Simulation summary

1. CsKAu2Se2 [Amm2]: r²SCAN+rVV10 shifted to the HSE06 gap refractive index at long wavelengths 2.22, electronic permittivity 4.95, refractive index at 589 nm 2.36, birefringence at long wavelengths 0.381, birefringence at 589 nm 0.461, onset of direct absorption at 1 per μm 3.24 eV
2. CaMn2O4 [Fddd]: r²SCAN+U shifted to the HSE06 gap refractive index at long wavelengths 2.04, electronic permittivity 4.16, refractive index at 589 nm 2.10, birefringence at long wavelengths 0.317, birefringence at 589 nm 0.353, Abbe number 25 [observed: CaMn2O4 (marokite, Pbcm): refractive index 2.42 (at 589 nm, middle principal value, approximate)]
3. Na2Li2SeS [P4mm]: r²SCAN shifted to the HSE06 gap refractive index at long wavelengths 2.00, electronic permittivity 3.98, refractive index at 589 nm 2.07, birefringence at long wavelengths 0.017, birefringence at 589 nm 0.019, Abbe number 18
4. Tl2ErF5 [Immm]: r²SCAN shifted to the HSE06 gap refractive index at long wavelengths 1.70, electronic permittivity 2.90, refractive index at 589 nm 1.74, birefringence at long wavelengths 0.087, birefringence at 589 nm 0.102, Abbe number 30
5. ZnScGaO4 [R3m]: r²SCAN shifted to the HSE06 gap refractive index at long wavelengths 1.92, electronic permittivity 3.68, refractive index at 589 nm 1.95, birefringence at long wavelengths 0.031, birefringence at 589 nm 0.030, Abbe number 37
6. Rb2InNpBr6 [P21/c]: r²SCAN+rVV10 shifted to the HSE06 gap refractive index at long wavelengths 1.81, electronic permittivity 3.28, refractive index at 589 nm 1.86, birefringence at long wavelengths 0.036, birefringence at 589 nm 0.042, Abbe number 24
7. La4Ga6O15 [Ima2]: r²SCAN shifted to the HSE06 gap refractive index at long wavelengths 1.90, electronic permittivity 3.61, refractive index at 589 nm 1.93, birefringence at long wavelengths 0.040, birefringence at 589 nm 0.041, Abbe number 42
8. Cu2NiO3 [Pmmn]: r²SCAN+U shifted to the HSE06 gap refractive index at long wavelengths 2.52, electronic permittivity 6.35, refractive index at 589 nm 2.73, birefringence at long wavelengths 0.699, birefringence at 589 nm 0.946, Abbe number 8.4
9. BaW2O6(TeO3) [Pnma]: r²SCAN shifted to the HSE06 gap refractive index at long wavelengths 2.09, electronic permittivity 4.35, refractive index at 589 nm 2.15, birefringence at long wavelengths 0.116, birefringence at 589 nm 0.130, Abbe number 24
10. NaTlCa2Cl6 [R3]: r²SCAN+rVV10 shifted to the HSE06 gap refractive index at long wavelengths 1.73, electronic permittivity 3.01, refractive index at 589 nm 1.77, birefringence at long wavelengths 0.021, birefringence at 589 nm 0.022, Abbe number 34
11. KYP4O12 [P21]: r²SCAN shifted to the HSE06 gap refractive index at long wavelengths 1.60, electronic permittivity 2.56, refractive index at 589 nm 1.61, birefringence at long wavelengths 0.007, birefringence at 589 nm 0.008, Abbe number 80
12. C14H14O2S [Pc]: r²SCAN+rVV10 shifted to the HSE06 gap refractive index at long wavelengths 1.79, electronic permittivity 3.19, refractive index at 589 nm 1.83, birefringence at long wavelengths 0.274, birefringence at 589 nm 0.312, Abbe number 25
13. Fr2Na2IrO4 [C2/m]: r²SCAN shifted to the HSE06 gap refractive index at long wavelengths 2.01, electronic permittivity 4.04, refractive index at 589 nm 2.15, birefringence at long wavelengths 0.128, birefringence at 589 nm 0.162, onset of direct absorption at 1 per μm 2.17 eV
14. Ba2FeInO5 [Imma]: r²SCAN+U shifted to the HSE06 gap refractive index at long wavelengths 2.01, electronic permittivity 4.05, refractive index at 589 nm 2.07, birefringence at long wavelengths 0.024, birefringence at 589 nm 0.027, Abbe number 22
15. Na3LiSn2O6 [C2/m]: r²SCAN shifted to the HSE06 gap refractive index at long wavelengths 1.77, electronic permittivity 3.15, refractive index at 589 nm 1.80, birefringence at long wavelengths 0.041, birefringence at 589 nm 0.044, Abbe number 38
16. KNaLiPS4 [I-4]: r²SCAN shifted to the HSE06 gap refractive index at long wavelengths 1.97, electronic permittivity 3.89, refractive index at 589 nm 2.03, birefringence at long wavelengths 0.028, birefringence at 589 nm 0.031, Abbe number 24
17. TlPb2LaS4 [P2/m]: r²SCAN shifted to the HSE06 gap with spin–orbit coupling refractive index at long wavelengths 3.27, electronic permittivity 10.7, refractive index at 589 nm 3.74, birefringence at long wavelengths 0.077, birefringence at 589 nm 0.113, onset of direct absorption at 1 per μm 1.00 eV
18. CrHPO3·2H2O [P212121]: r²SCAN+U shifted to the HSE06 gap refractive index at long wavelengths 1.57, electronic permittivity 2.47, refractive index at 589 nm 1.59, birefringence at long wavelengths 0.013, birefringence at 589 nm 0.014, Abbe number 64
19. RbH2I3O9 [P1]: r²SCAN shifted to the HSE06 gap refractive index at long wavelengths 1.92, electronic permittivity 3.67, refractive index at 589 nm 1.97, birefringence at long wavelengths 0.106, birefringence at 589 nm 0.120, Abbe number 25
20. CdSeO3 [P21/c]: r²SCAN shifted to the HSE06 gap refractive index at long wavelengths 1.84, electronic permittivity 3.38, refractive index at 589 nm 1.87, birefringence at long wavelengths 0.083, birefringence at 589 nm 0.089, Abbe number 35
21. C7H5BrClNO2 [P1]: r²SCAN+rVV10 shifted to the HSE06 gap refractive index at long wavelengths 1.77, electronic permittivity 3.15, refractive index at 589 nm 1.82, birefringence at long wavelengths 0.324, birefringence at 589 nm 0.359, Abbe number 24
22. high-temperature germanium disulphide: r²SCAN+rVV10 shifted to the HSE06 gap refractive index at long wavelengths 2.23, electronic permittivity 4.97, refractive index at 589 nm 2.33, birefringence at long wavelengths 0.106, birefringence at 589 nm 0.129, Abbe number 18 [observed: GeS2 (amorphous): refractive index 2.2 (at 589 nm)]
23. CaLaB5O10 [P21/c]: r²SCAN shifted to the HSE06 gap refractive index at long wavelengths 1.69, electronic permittivity 2.85, refractive index at 589 nm 1.70, birefringence at long wavelengths 0.020, birefringence at 589 nm 0.020, Abbe number 85
24. C12H18Cl2N2PdS [P-1]: r²SCAN+rVV10 shifted to the HSE06 gap refractive index at long wavelengths 1.80, electronic permittivity 3.24, refractive index at 589 nm 1.85, birefringence at long wavelengths 0.139, birefringence at 589 nm 0.163, Abbe number 21
25. Zn(IO3)(OH) [Cc]: r²SCAN+rVV10 shifted to the HSE06 gap refractive index at long wavelengths 1.86, electronic permittivity 3.46, refractive index at 589 nm 1.90, birefringence at long wavelengths 0.102, birefringence at 589 nm 0.111, Abbe number 29
26. LuHSe [P-6m2]: r²SCAN shifted to the HSE06 gap refractive index at long wavelengths 2.79, electronic permittivity 7.76, refractive index at 589 nm 2.98, birefringence at long wavelengths 0.038, birefringence at 589 nm 0.010, onset of direct absorption at 1 per μm 2.72 eV
27. CsNaNbCl6 [P-31c]: r²SCAN+rVV10 shifted to the HSE06 gap refractive index at long wavelengths 1.70, electronic permittivity 2.90, refractive index at 589 nm 1.68, birefringence at long wavelengths 0.033, birefringence at 589 nm 0.096, onset of direct absorption at 1 per μm 1.73 eV
28. SrCuCrTe3 [P21/m]: r²SCAN+rVV10 shifted to the HSE06 gap refractive index at long wavelengths 3.34, electronic permittivity 11.2, refractive index at 589 nm 3.64, birefringence at long wavelengths 0.341, birefringence at 589 nm 0.584, onset of direct absorption at 1 per μm 0.73 eV
29. Sr5Ga2P6 [Pbam]: r²SCAN+rVV10 shifted to the HSE06 gap refractive index at long wavelengths 2.98, electronic permittivity 8.86, refractive index at 589 nm 3.55, birefringence at long wavelengths 0.153, birefringence at 589 nm 0.037, onset of direct absorption at 1 per μm 1.53 eV
30. Li4FeTaO6 [C2]: r²SCAN+U shifted to the HSE06 gap refractive index at long wavelengths 1.97, electronic permittivity 3.90, refractive index at 589 nm 2.02, birefringence at long wavelengths 0.093, birefringence at 589 nm 0.106, Abbe number 28
31. Mo3SeBr7 [P3m1]: r²SCAN+U+rVV10 shifted to the HSE06 gap refractive index at long wavelengths 2.25, electronic permittivity 5.08, refractive index at 589 nm 2.40, birefringence at long wavelengths 0.109, birefringence at 589 nm 0.135, onset of direct absorption at 1 per μm 2.73 eV
32. LiB2AsO6 [R-3]: r²SCAN shifted to the HSE06 gap refractive index at long wavelengths 1.76, electronic permittivity 3.10, refractive index at 589 nm 1.78, birefringence at long wavelengths 0.107, birefringence at 589 nm 0.113, Abbe number 61